With r²SCAN+U, we obtain for tetragonal La2Cu2MgO6 (I4/mmm) a theoretical density of 6.51 g/cm³ and an E_hull (compound itself excluded from the hull) of 126 meV atom⁻¹.

Calculations on tetragonal ordered Cd0.8Zn0.2Se (I-4) with r²SCAN yield a theoretical density of 5.50 g/cm³, an E_hull (compound itself excluded from the hull) of 4 meV atom⁻¹ and a cohesive energy Ec of 2.62 eV/atom.

With r²SCAN, we obtain for orthorhombic PrSi (Pnma) a theoretical density of 5.66 g/cm³, an E_hull (compound itself excluded from the hull) of -39 meV atom⁻¹ and a total DOS at the Fermi energy of 0.65 per eV per atom. Experiment gives it a density of 5.84 g/cm³ (FeB type, X-ray density).

With r²SCAN+rVV10, we obtain for Tl4As2S5 (Cm) a theoretical density of 6.31 g/cm³, an E_hull (compound itself excluded from the hull) of 38 meV atom⁻¹ and a cohesive energy Ec of 3.13 eV/atom.

With r²SCAN, we obtain for tetragonal YNi2B2C (I4/mmm) a theoretical density of 6.18 g/cm³, an E_hull (compound itself excluded from the hull) of -29 meV atom⁻¹, a cohesive energy Ec of 6.13 eV/atom and a total DOS at the Fermi energy of 0.55 per eV per atom.

With r²SCAN, we obtain for MoNiB2 (Pnma) a theoretical density of 8.05 g/cm³, an E_hull (compound itself excluded from the hull) of -3 meV atom⁻¹, a cohesive energy Ec of 6.08 eV/atom and a total DOS at the Fermi energy of 0.28 per eV per atom.

With r²SCAN, we obtain for tetragonal LaB2C2 (P4/mbm) a theoretical density of 5.27 g/cm³, an E_hull (compound itself excluded from the hull) of -87 meV atom⁻¹, a cohesive energy Ec of 6.83 eV/atom and a total DOS at the Fermi energy of 0.18 per eV per atom.

Calculations on hcp Zn with r²SCAN+rVV10 yield a theoretical density of 7.71 g/cm³, an E_hull (compound itself excluded from the hull) of 0 meV atom⁻¹, a cohesive energy Ec of 1.68 eV/atom and a total DOS at the Fermi energy of 0.18 per eV per atom. In the lab, it shows a density of 7.1 g/cm³ (hexagonal) and a cohesive energy of 1.35 eV per atom (hcp, 0 K).

With r²SCAN, we obtain for CdSc2O4 (Fd-3m) a theoretical density of 4.86 g/cm³, an E_hull (compound itself excluded from the hull) of 1 meV atom⁻¹ and a cohesive energy Ec of 6.03 eV/atom.

Calculations on KZnAs (P63/mmc) with r²SCAN+rVV10 yield a theoretical density of 3.86 g/cm³, an E_hull (compound itself excluded from the hull) of -100 meV atom⁻¹ and a cohesive energy Ec of 2.48 eV/atom.

Calculations on cubic HfNb2Mo (F-43m) with r²SCAN yield a theoretical density of 10.58 g/cm³, an E_hull (compound itself excluded from the hull) of 117 meV atom⁻¹, a cohesive energy Ec of 6.17 eV/atom and a total DOS at the Fermi energy of 1.40 per eV per atom.

Calculations on monoclinic MnTaO4 (P2/c) with r²SCAN yield a theoretical density of 7.64 g/cm³, an E_hull (compound itself excluded from the hull) of 6 meV atom⁻¹ and a cohesive energy Ec of 6.43 eV/atom.

Calculations on rhombohedral SbAsTeSe2 (R3m) with r²SCAN+rVV10 yield a theoretical density of 5.97 g/cm³, an E_hull (compound itself excluded from the hull) of 6 meV atom⁻¹ and a cohesive energy Ec of 2.92 eV/atom.

With r²SCAN+rVV10, we obtain for tetragonal ordered Mg0.25Zn0.75Te (I-42m) a theoretical density of 5.16 g/cm³, an E_hull (compound itself excluded from the hull) of 14 meV atom⁻¹ and a cohesive energy Ec of 2.75 eV/atom.

Calculations on Ni3PtAl4 (P4/mmm) with r²SCAN yield a theoretical density of 8.01 g/cm³, an E_hull (compound itself excluded from the hull) of 37 meV atom⁻¹, a cohesive energy Ec of 5.00 eV/atom and a total DOS at the Fermi energy of 0.39 per eV per atom.

With r²SCAN, we obtain for tetragonal Hf4NiP (P4/mcc) a theoretical density of 12.50 g/cm³, an E_hull (compound itself excluded from the hull) of 64 meV atom⁻¹, a cohesive energy Ec of 6.26 eV/atom and a total DOS at the Fermi energy of 0.74 per eV per atom.